According to rev-vdW-DF2, the (100) surface of VW in #129 (9.2 Å slab) has a work function of 4.18 eV.

According to HSE06 hybrid DFT, the (110) surface of YPdGe$_{2}$ in #11 (8.6 Å slab) has a work function of 4.06 eV.

According to HSE06 hybrid DFT, a (110) surface slab of Sc$_{2}$Au$_{3}$Ag (thickness ≈ 12 Å, Cu substituted for the outermost Ag) has a work function of 4.15 eV.

According to DFT-LDA, the (101) surface of V$_{5}$WRu$_{4}$ in #123 (11.7 Å slab) has a work function of 3.85 eV.

At the DFT (PBEsol) level, the (11-20) surface of MnPtGe in #187 (10.6 Å slab) shows a work function of 4.74 eV.

At the DFT (PBEsol) level, the (001) surface of TiTaSn in #139 (21.9 Å slab) shows a work function of 4.11 eV.

According to r²SCAN+rVV10, a sheet of WMoS2Te2 in Pm (2 layers) (remark: doubtful) has a work function of 5.93 eV.

According to MS-PBEl, the (11-20) surface of BaAgZn$_{2}$ in #166 (9.0 Å slab) has a work function of 2.69 eV.